Computed values

amorphous oxide of In and Ga in the atomic ratio 1:1, Ga atom (neighbours O at 1.81, 1.85 and 1.91 Å; H at 1.60 Å; nearest metal Ga at 2.89 Å; 1.6 Å from the defect) at an O vacancy holding one H (charge +1; as H on metal; the missing O was bonded to 1 In and 2 Ga; nearest metals Ga at 1.8 Å, In at 2.0 Å, Ga at 2.7 Å, Ga at 3.0 Å and In at 3.2 Å)
functional: HSE06 on r2SCAN geometries
remark: such values missed their lab check; a learned potential made the glass
quadrupole interaction constant C_Q of the ⁷¹Ga nucleus: -17.1 MHz
quadrupole asymmetry parameter η: 0.54

single Ir adatom at a B-type step on Ir(111) with Ru in every other edge site
functional: transition-state theory on r2SCAN+rVV10 with PBEsol's prefactor
remark: this method missed its lab check on barriers; the slab's magnetism may be an artefact; the added element's arrangement is assumed
Γ<sub>hop</sub> per path for step descent at 25 °C: 2.8e+06 s⁻¹
Γ<sub>hop</sub> per path for step descent at 100 °C: 4e+07 s⁻¹
Γ<sub>hop</sub> per path for step descent at 250 °C: 8.4e+08 s⁻¹
Γ<sub>hop</sub> per path for step descent at 400 °C: 4.5e+09 s⁻¹

Al on free-standing pristine 1L 1H-WSe<sub>2</sub> under +4% biaxial strain (tensile)
functional: r2SCAN+rVV10
remark: not checked against measurements
through-sheet diffusion barrier from where the atom lands: 1.49 eV
barrier to cross the sheet from its most stable binding site: 1.67 eV

3C-silicon carbide, B-for-C substitution, charge -1, defect conc. 1E20 cm-3, w/o free-carrier scattering
functional: PBEsol (partly with r2SCAN force constants) + T-matrix and Boltzmann transport
remark: the same calculation in r2SCAN missed its lab check on dopants that give free carriers; the defect's scattering is probably a little low; the change in the bonds probably reaches beyond the atoms calculated
phonon thermal conductivity degradation (T = 300 K): 12 %
added lattice thermal resistivity Δ(1/κ<sub>L</sub>) at 300 K: 0.27 m K/kW

YAl<sub>3</sub>N<sub>4</sub> (Cm), W-for-Al substitution, chemically ordered alloy, 2a site, 4 N neighbors, mean bond length 1.96 Å, elemental reservoirs
functional: HSE
remark: a hybrid suits this metal reservoir poorly; not checked against measurements
formation energy for E<sub>F</sub> in the middle of the band gap: 3.02 eV
most stable charge state with the Fermi level at midgap: 2 e
defect formation energy at the valence band maximum (q = +3): -2.57 eV
defect formation energy at the valence band maximum (q = +2): -0.72 eV
defect formation energy at the valence band maximum (q = +1): 1.90 eV
defect formation energy at the valence band maximum (q = -1): 7.84 eV

the reaction Ru(CH3)(CO)* → Ru(CO)* + CH3* on Ru(0001)
functional: r2SCAN+rVV10//rev-vdW-DF2
remark: this method puts whole depositions too far uphill
reaction energy for separately adsorbed reactants and products: -0.04 eV

gaseous ZrMe
functional: PBE0-D3(BJ)
remark: a ground state's spin is unsure
molecular dipole: 0.96 D
energy of the highest-lying occupied molecular orbital: -4.48 eV
theoretical ΔE<sub>HOMO</sub>-LUMO: 2.81 eV
E<sub>ZPE</sub>: 84.8 kJ/mol
standard absolute molar entropy, 298 K: 270 J/(mol K)
harmonic wavenumber of the most intense infrared absorption: 494 1/cm

nickel monosilicide (Pnma), interstitial Au atom
functional: PBEsol on r2SCAN geometries
remark: not checked against measurements; it pushes an atom of Ni off its site
impurity formation energy of Au with μ_Au = E<sub>bulk</sub>(Au): 2.19 eV

an adlayer of PF3 on Al-terminated NiAl(100), 1.0 nm² cell
functional: RPBE//rev-vdW-DF2
remark: not checked against measurements
mean adsorption energy per adsorbate at 1.0 per nm² (negative values mean binding): -1.61 eV
mean adsorption energy per adsorbate at 2.0 per nm² (negative values mean binding): -1.53 eV
mean adsorption energy per adsorbate at 3.0 per nm² (negative values mean binding): -1.46 eV

dissociative electron attachment to gas-phase CaH yielding H⁻ and Ca
functional: CCSD(T)//ωB97X-D3(BJ)
remark: not checked against measurements
thermochemical threshold at 0 K: 0.92 eV

CH<sub>2</sub>C(O)CHC(CH)O(ads) on Mo(111)
functional: rev-vdW-DF2
remark: this method missed its lab check
reaction energy to form it from the gases CH<sub>4</sub>, H<sub>2</sub>O and H<sub>2</sub>: 3.24 eV

Re at the Mo(110)/α-quartz SiO<sub>2</sub>(0001) coincidence interface with O-terminated SiO<sub>2</sub>, one impurity atom per 1.19 nm², near-coincidence match of 17:6 surface cells, in-plane rotation 4.7°, misfit accommodated by straining SiO<sub>2</sub> -0.9% and -4.3%
functional: RPBE
remark: the same calculation in r2SCAN missed its lab check; an idealized interface, with no sites tried inside the SiO2; the partner has distorted; the conductor would break within itself first; the fracture surfaces are metastable; the bare oxygen-rich face may have a lower form
solute-induced change in the work of separation per solute atom in the Rice-Wang model, solute on the Mo side after fracture (negative = embrittling): 0.03 eV

gaseous tris(methylcyclopentadienyl)scandium (Sc(MeCp)3), C atom (bonded to 3 H and C; one of 3 alike), isolated, in vacuum
functional: r2SCAN+rVV10
C–H bond length: 1.09 Å
bond length d(C-C): 1.49 Å

rutile tin dioxide, Ga-for-Sn substitution, global-minimum configuration found for each charge state
functional: HSE
remark: the supercell may bias an open shell's anisotropy; not checked against measurements
algebraically smallest eigenvalue of P<sub>ij</sub>, the elastic dipole tensor, in the 0 charge state (positive if the crystal expands): -9.5 eV
intermediate principal elastic dipole component, charge 0 (sign convention: positive = expansive): -6.2 eV
highest principal component of the elastic dipole tensor, P<sub>max</sub> (charge state 0, positive for expansion of the host): 2.7 eV

B-tantalum pentoxide (C2/c), interstitial Ti atom
functional: HSE
remark: a lower state may be missing; this method missed its lab check on levels
ZPL (h⁺ capture at q = +3): 3.38 eV
reorganisation energy λ for hole capture by a centre of charge +3: 1.24 eV
avg. phonon energy (h⁺ capture at q = +3): 73 meV
lower bound to the Huang-Rhys S factor for hole capture at a centre in charge state +3: 16.8
classical hole capture barrier (q = +3): 0.93 eV
E<sub>em</sub> (radiative h⁺ capture, initial charge +3): 2.14 eV

wurtzite GaN (P63mc), Ge on N's site, net spin 1 μB at charge +4 and 2 μB at charge +3, in a metastable form at charge +4
functional: DD-r2SCAN
remark: it has rearranged away from the named sites; one charge is never the lowest (negative U); the same atoms are lower as another defect; the spin is unsure
transition level (4+/3+) above E<sub>v</sub>: 0.41 eV
transition level (4+/3+) below E<sub>c</sub>: 3.28 eV